DFT results

transition-state theory on HSE06-D3(BJ)//r2SCAN+rVV10 run on amorphous SiO2 with 4.1 OH per 100 Å² of surface, reaction O-H* + Ru(EtCp)2 → O-Ru(EtCp)* + EtCpH (Ru(EtCp)2 = bis(ethylcyclopentadienyl)ruthenium) at a full inhibitor layer of octylphosphonic acid (bound by OctPO3H2 + OH* → PC8H18O3* + H2O; 4.1 per nm²), less one molecule per cell,, at a gas pressure of 10 Pa, in a 1.45 nm² simulation cell (remark: not checked against measurements; from a constrained structure, not a true saddle; one patch of a glass that a learned potential made; the reference layer relaxed to a lower form; the slab has a lower form; with estimated vibrations) finished: common logarithm of the forward reaction rate coefficient (per second, from the adsorbed state) at 250 °C = -24.5
transition-state theory on optB88-vdW//r2SCAN+rVV10 run on W (110), bare, reaction Mo(C6H6)2 → Mo(C6H6)* + C6H6* at a full inhibitor layer of butanethiol (bound by BuSH → C4H9S* + ½ H2; 6.1 per nm²), less one molecule per cell,, at a gas pressure of 10 Pa, in a 1.48 nm² simulation cell (remark: not checked against measurements; from a constrained structure, not a true saddle; the inhibitors move aside, over an unknown barrier; the reference layer relaxed to a lower form; the top may be a constrained point on the way into the layer; with estimated vibrations) finished: common logarithm of the forward reaction rate coefficient (per second, from the adsorbed state) at 250 °C = -43.2
transition-state theory on ωB97M-V//r2SCAN+rVV10 run on amorphous HfO2 with 6.7 OH per 100 Å² of surface, reaction Hf(NMe2)4 → HfC8H24N4(H)* (in which the surface's O-H bond parts, with what it took from the surface in brackets; Hf(NMe2)4 = tetrakis(dimethylamido)hafnium) at a full inhibitor layer of butyl(dimethylamino)dimethylsilane (bound by SiMe2(nBu)(NMe2) + H* → SiC6H15* + C2H7N; 2.5 per nm²), less one molecule per cell,, at a gas pressure of 10 Pa, in a 1.19 nm² simulation cell (remark: not checked against measurements; one patch of a glass that a learned potential made; with estimated vibrations) finished: common logarithm of the forward reaction rate coefficient (per second, from the adsorbed state) at 250 °C = 11.2
transition-state theory on optB88-vdW//r2SCAN+rVV10 run on Ru (0001), bare, reaction [C4H9S]* + Ru(acac)2(CO)2 → [C4H9S]Ru(acac)2(CO)* + CO (Ru(acac)2(CO)2 = bis(acetylacetonato)dicarbonylruthenium) at a full inhibitor layer of butanethiol (bound by BuSH → C4H9S* + ½ H2; 5.7 per nm²), at a gas pressure of 10 Pa, in a 1.57 nm² simulation cell (remark: not checked against measurements; from a constrained structure, not a true saddle; with estimated vibrations) finished: common logarithm of the forward reaction rate coefficient (per second, from the adsorbed state) at 250 °C = -64.1